compound  symmetry  experiment  theory  remark  result
HfZr₂Ag  P4/mmm, #123  -  SevenNet-0 (machine-learned potential)  doubtful: it relaxed to a cell whose proportions differ from the given one's by over 8%  arithmetic mean of the Voigt and Reuss shear moduli 15.01 GPa; aggregate Young's modulus Y (VRH) 42.96 GPa; elastic stiffness coefficient c11 127.7 GPa; elastic stiffness coefficient c12 87.45 GPa; elastic stiffness coefficient c13 102.0 GPa; elastic stiffness coefficient c33 103.7 GPa
CsPbBr₃  Cmcm, #63  CsPbBr3 (Pnma): Young's modulus = 15.8 GPa  PET-MAD-S 1.6 (machine-learned potential)  -  arithmetic mean of the Voigt and Reuss shear moduli 7.11 GPa; aggregate Young's modulus Y (VRH) 18.76 GPa; Voigt-Reuss-Hill Poisson ratio ν_VRH 0.319; v_L (polycrystal) 2.322 km s⁻¹; transverse sound velocity v_t of the polycrystalline aggregate 1.198 km s⁻¹; Debye temperature derived from elastic moduli 117.9 K
Bi2AsSe  R-3m  -  MACE-MPA-0 (machine-learned potential)  doubtful: it relaxed to a cell whose proportions differ from the given one's by over 8%  arithmetic mean of the Voigt and Reuss shear moduli 17.98 GPa; aggregate Young's modulus Y (VRH) 48.86 GPa; elastic stiffness coefficient c11 84.09 GPa; elastic stiffness coefficient c12 41.62 GPa; elastic stiffness coefficient c13 51.91 GPa; elastic stiffness coefficient c33 63.22 GPa
MgTe  Cmc2₁, #36  -  PET-OMAD-S (machine-learned potential)  -  arithmetic mean of the Voigt and Reuss shear moduli 11.45 GPa; aggregate Young's modulus Y (VRH) 31.09 GPa; Voigt-Reuss-Hill Poisson ratio ν_VRH 0.357; v_L (polycrystal) 3.694 km s⁻¹; transverse sound velocity v_t of the polycrystalline aggregate 1.740 km s⁻¹; Debye temperature derived from elastic moduli 181.1 K